compound, symmetry, case, method, remark, result
α′-InAg3, Pm-3m, applied [001]–[110] shear of +2.25%, LDA, -, D(E) averaged from about 0.2 eV below to about 0.2 eV above EF 0.284 states/eV per atom; ⟨vF⟩ 12.45 10⁵ m/s; shearing stress (τ) 0.572 GPa
Al4CoSc3, Im-3m, -, MS-B86bl, doubtful: the cell and its end members may not have kept one structure, formation energy referenced to the Pm-3m phases of ScAl and CoAl 253.9 meV atom⁻¹
AuLiCs2F6, I4/mmm, applied [110]–[001] shear of +6.75%, PBEsol, -, frequency of the lowest Γ-point optical mode (negative values denote imaginary frequencies) 50.98 cm⁻¹; ⟨ε∞⟩ 2.768; n∞ (orientational average) 1.664
gamma-Ca2SiO4, Pnma, -, LDA, -, computed smallest direct gap 4.377 eV